First-principles data

CaMg8Ir4 in I4/mmm; DFT-r2SCAN; mean atomic volume: 18.3 Å^3/atom
Sr2(O2)Br3 in C2/m; r²SCAN+rVV10; mean atomic volume: 26.5 Å^3/atom
monoclinic F$_7$HfY in P2$_1$, No. 4; DFT-r2SCAN; mean atomic volume: 15.3 Å^3/atom
Ce2PuO4Se in P4/mmm; r²SCAN+U; mean atomic volume: 17.3 Å^3/atom
orthorhombic AgNTe$_2$ in Cmmm, No. 65; r²SCAN+rVV10; mean atomic volume: 30.4 Å^3/atom
triclinic C$_{15}$H$_{15}$MnN$_4$O$_5$ in P$\bar{1}$, No. 2; r²SCAN+rVV10; mean atomic volume: 9.7 Å^3/atom
monoclinic F$_8$LiPu$_2$ in C2/m, No. 12; DFT-r2SCAN; mean atomic volume: 13.2 Å^3/atom
orthorhombic Cr$_6$Ge$_6$Hf in Amm2, No. 38; DFT-r2SCAN; mean atomic volume: 14.9 Å^3/atom
cubic Ir$_7$Sn$_6$Y$_4$ in Im$\bar{3}$m, No. 229; DFT-r2SCAN; mean atomic volume: 19.6 Å^3/atom
cubic LaPt$_4$Sn$_{12}$ in Im$\bar{3}$, No. 204; DFT-r2SCAN; mean atomic volume: 24.9 Å^3/atom
orthorhombic CuMnNiSe$_4$ in Imma, No. 74; DFT-r2SCAN; mean atomic volume: 19.3 Å^3/atom
triclinic KNa$_2$P$_3$O$_6$N$_3$H$_3$·2H$_2$O in P$\bar{1}$, No. 2; DFT-r2SCAN; mean atomic volume: 10.5 Å^3/atom